[r2SCAN+rVV10] α-zinc metaphosphate: net moment = 0.00 μB/atom
[r²SCAN] HfPtAl (P-62c): net moment = 0.00 μB/atom
[r²SCAN] Al3 Ir1 Zr2 (R-3m): net moment = 0.00 μB/atom
[r²SCAN] Ba3 O1 Sb2 (Pbam): net moment = 0.00 μB/atom
[r²SCAN] Fe1 Ni5 P1 (P4/mmm): net moment = 0.00 μB/atom
[PBEsol] Ta2CrB2 (P4/mbm): net moment = 0.00 μB/atom
[r2SCAN+U] Er2Cu(SO4)2(SeO3)2 (P-1) (remark: 4f moments left out; the magnetic order is undecided): net moment = 0.05 μB/atom
[r²SCAN] Ti3Zn2Al2 (Cmmm) (remark: the magnetic order is undecided): net moment = 0.00 μB/atom
[r²SCAN] barium monoferrite (Cmc21): net moment = 0.00 μB/atom
[r²SCAN] Si2 Tb1 Th2 (P4/mbm) (remark: 4f moments left out): net moment = 0.00 μB/atom
[r²SCAN] Ba2CoO4 (Pnma): net moment = 0.00 μB/atom
[r²SCAN] Ca3 Mo2 O7 (Cmc21): net moment = 0.00 μB/atom
[r²SCAN] C6H5N3 (P21/c): net moment = 0.00 μB/atom
[r²SCAN] ordered Zr0.75Ti0.25Fe2 (R3m): net moment = 1.17 μB/atom
[r²SCAN] Al1 Fe1 O5 Ti1 (Cmc21): net moment = 0.00 μB/atom
[r²SCAN] ordered Ba1.5Sr0.5SnO3 (P-3m1): net moment = 0.00 μB/atom
[r²SCAN] MnCoGa (I4mm): net moment = 1.67 μB/atom
[r²SCAN] RhPSe (Pbca): net moment = 0.00 μB/atom
[r²SCAN] Pt2 S3 Tl1 (P-3m1): net moment = 0.00 μB/atom
[HSE06] Ca3 Cr2 La1 O12 Ti2 (P1): net moment = 0.00 μB/atom
[r²SCAN] ordered ZnSe0.8S0.2 (R3m): net moment = 0.00 μB/atom
[r²SCAN] Ni1 Rh2 Se4 (C2/m): net moment = 0.00 μB/atom
[r2SCAN+rVV10] Al2 S5 Zn2 (P21): net moment = 0.00 μB/atom
[r²SCAN] FeSe2 (Pbca): net moment = 0.00 μB/atom
[r2SCAN+rVV10] Cs2 Hg1 Te1 (Fm-3m): net moment = 0.00 μB/atom
[r²SCAN] LiAlGe (F-43m): net moment = 0.00 μB/atom
[PBEsol] Mn6Si2B (P-62m) (remark: the magnetic order is undecided): net moment = 0.00 μB/atom
[r²SCAN] Er2 Os1 Tc3 (P63/mmc) (remark: 4f moments left out): net moment = 0.00 μB/atom
[r²SCAN] Ni1 Si1 Th1 (I41md): net moment = 0.00 μB/atom
[r2SCAN+U] Fe1 Li4 O6 Sb1 (C2): net moment = 0.00 μB/atom
[r²SCAN] P3 Pt4 Th2 (I-4m2): net moment = 0.00 μB/atom
[r2SCAN+rVV10] Cu2 Mg1 S4 Si1 (I-42m): net moment = 0.00 μB/atom